{"compound": "amorphous Al2O3 with one added Ga atom", "system": "ensemble mean over amorphous models, lowest-energy site in each", "method": "HSE06 on r2SCAN geometries", "remark": "not checked against measurements; a learned potential made the glass; charge or spin leaves the guest in some cells; an electronic state is unsure", "transition level above valence band (+1/0) [eV]": 4.86}
{"compound": "TiN", "space_group": "Fm-3m", "system": "Co migration by the vacancy mechanism, on Ti's site, paired with a vacancy of Ti, rich limits set by the pure elements or spontaneous vacancies, ignoring other compounds", "method": "RPBE on r2SCAN geometries", "remark": "the same calculation in r2SCAN missed its lab check; diffusion in real samples may be far faster", "activation energy of diffusion with equilibrium vacancies (Ti-rich) [eV]": 4.48, "activation energy of diffusion with equilibrium vacancies (N-rich) [eV]": 2.72}
{"compound": "fluorinated α-Al2O3(0001), with 15.3 bridging F per nm², after replacing 2.2 O per nm² by 2 F each", "system": "reaction O(surface) + F2(g) → 2 F(surface) + 1/2 O2(g), 1.37 nm² cell", "method": "HSE06//r2SCAN+rVV10", "remark": "not checked against measurements; a rebuilt layer, which a real surface needn't reach", "mean reaction energy (from zero up to this coverage) [eV]": -3.72}
{"compound": "individual rhodium atom adsorbed on Si(111) whose outermost atoms are each terminated by one fluorine atom", "method": "transition-state theory on r2SCAN+rVV10", "remark": "this method missed its lab check on barriers; it lies within the top layers, so is no ordinary adatom; may depend on the cell and k-mesh; an idealized termination", "rate per path of hopping in the easiest direction (25 °C) [s⁻¹]": 4.5e-18, "rate per path of hopping in the easiest direction (100 °C) [s⁻¹]": 3.4e-12, "rate per path of hopping in the easiest direction (250 °C) [s⁻¹]": 1.7e-05, "rate per path of hopping in the easiest direction (400 °C) [s⁻¹]": 0.091}
{"compound": "ZrO2 in the tetragonal P42/nmc structure with Er replacing 6.25% of the cations, charge-balanced by vacancies on 1.56% of the O sites", "system": "epitaxially strained to the (001) plane of the polar phase at -2% biaxial strain, in its own lowest-energy orientation, single Zr30Er2O63 SQS", "method": "r2SCAN+rVV10", "effective coordination number of Er": 7.7, "mean bond length of Er [Å]": 2.296, "effective coordination number of Zr": 6.9, "mean bond length of Zr [Å]": 2.150, "effective coordination number of O": 3.5, "mean bond length of O [Å]": 2.158}
{"compound": "the reaction CHCCCH2CHCO* → CHCH2CCCH* + CO* on Rh(211)", "method": "rev-vdW-DF2", "remark": "this method missed its lab check", "activation barrier from the adsorbed reactant [eV]": 0.43}
{"compound": "zinc blende AlN with Ca on 25% of the cation sites and Hf on 25% of the cation sites", "system": "stress-free, one quasi-random Al24Ca12Hf12N48 cell", "method": "DFT (r2SCAN)", "remark": "not checked against measurements", "lattice constant a [Å]": 4.727}
{"compound": "reduced-density amorphous InGaZnO4 (ρ = 5.24 g cm⁻³)", "system": "O atom (bonded to 2 In and 1 Zn; 3.21 Å from the defect) at interstitial H (charge +1; as a hydroxyl; nearest metals Zn at 2.7 Å, Zn at 2.7 Å, Zn at 2.7 Å, Zn at 3.5 Å and In at 3.8 Å)", "method": "LAK on r2SCAN geometries", "remark": "such values missed their lab check; a learned potential made the glass; the sign means little, as η is near 1", "quadrupole coupling C_Q of ¹⁷O [MHz]": -4.18}
{"compound": "bulk SnO2", "space_group": "P42/mnm", "system": "etch reaction SnO2(s) + 4 Hhfac(g) → Sn(hfac)4(g) + 2 H2O(g)", "method": "rev-vdW-DF2//r2SCAN+rVV10", "remark": "only r2SCAN+rVV10 has a lab check's verdict", "overall reaction energy per atom removed [eV]": 0.56}
{"compound": "HfO2 (hafnium(IV) oxide)", "space_group": "P21/c", "system": "baddeleyite form, lattice parameters a < b < c, monoclinic angle β = 100°, under (110)[00-1] shear stress only", "method": "HSE06 on r2SCAN geometries", "remark": "on a coarse k-mesh that may miss the band edges", "band gap (at r2SCAN's highest stress) [eV]": 5.62}
{"compound": "RhAl (rhodium aluminide)", "space_group": "Pm-3m", "system": "disorder due to antisite defects, chemical long-range order 0.91 on a scale from 0 for random to 1 for ordered", "method": "r2SCAN on PBEsol geometries", "density of states at the Fermi level [states/(eV atom)]": 0.32, "energy above the perfect crystal [eV/atom]": 0.123}
{"compound": "stepped H-terminated 4H-SiC(000-1) surface with bilayer-high steps", "system": "reaction SiCl2(g) + H* → SiHCl2* (insertion in a surface bond) at a surface Si atom at a step's edge, A = 2.62 nm² per surface cell", "method": "RPBE//r2SCAN+rVV10", "remark": "not checked against measurements", "activation barrier (from the adsorbed state) [eV]": 1.07, "transition-state energy (relative to the separated reactants) [eV]": 1.00, "reverse barrier [eV]": 1.77}
{"compound": "baddeleyite (zirconium(IV) oxide)", "system": "point defect Si_Zr, μ_tot(q = +1) = 1 μB, μ_tot(q = 0) = 0 μB, q = 0 in a metastable atomic configuration", "method": "HISS", "remark": "it has rearranged away from the named sites; the host also self-traps holes; such barriers missed their lab check, and real ones can be far lower", "Marcus capture barrier (hole capture at charge 0) [eV]": 0.00}
{"compound": "pristine Ru(0001)", "system": "reaction HfCp(NMe2)3 → C11H22HfN3* + H* (by C-H scission; HfCp(NMe2)3 = (cyclopentadienyl)tris(dimethylamido)hafnium) at a full inhibitor layer of acetylacetone (enol) (bound by Hacac → C5H7O2* + ½ H2; 2.5 per nm²), 1.57 nm² supercell, gas pressure 10 Pa", "method": "transition-state theory on optB88-vdW//r2SCAN+rVV10", "remark": "not checked against measurements; the inhibitors move aside, over an unknown barrier; with estimated vibrations", "log10 of the rate constant of the reaction from the adsorbed state in s⁻¹ (250 °C)": -2.8}
{"compound": "gas-phase dissociative ionization e⁻ + AlBr3(OMe2) → AlBr3 + Me2O⁺ + 2 e⁻", "method": "r2SCAN-D4//ωB97X-D3(BJ)", "remark": "not checked against measurements", "thermochemical threshold energy at 0 K [eV]": 10.78}
{"compound": "TiCl4 adsorbed on GaN(0001), with OH on three in four of the top Ga atoms and H2O on the rest", "system": "coverage 0.95 per nm², intact", "method": "RPA+rSE@PBEsol//r2SCAN+rVV10", "remark": "not checked against measurements; partly dissociated, with a bond stretched by over 18%; the slab has an unscreened polarization field; the surface is metastable, as it has a lower form; a bond of the surface opens", "adsorption energy (negative if bound) [eV]": -1.56}